Simulation summary

Within PBE, beryllium diboride [P63/mmc, hexagonal] is found to have a volume of 6.5 Å³/atom.
Within PBE, Mn12Zn3InC4 [Im-3m, cubic] is found to have a volume of 11.7 Å³/atom.
Within r2SCAN+rVV10, PbF3 [P42/mcm, tetragonal] is found to have a volume of 15.6 Å³/atom.
Within r2SCAN, Rb2KAgF6 [P21/c, monoclinic] is found to have a volume of 18.5 Å³/atom.
Within r2SCAN, Ta2Pb13Sn2Se3 [P-6m2, hexagonal] is found to have a volume of 28.2 Å³/atom.
Rb2InPaO5 [Ima2, orthorhombic] was studied in r2SCAN, where its volume equals 18.1 Å³/atom.
Within vdW-DF-cx, BaPb2I6 [P-62m] is found to have a volume of 37.1 Å³/atom.
Within r2SCAN, ZrCu2Al3 [P6/mmm, hexagonal] is found to have a volume of 15.3 Å³/atom.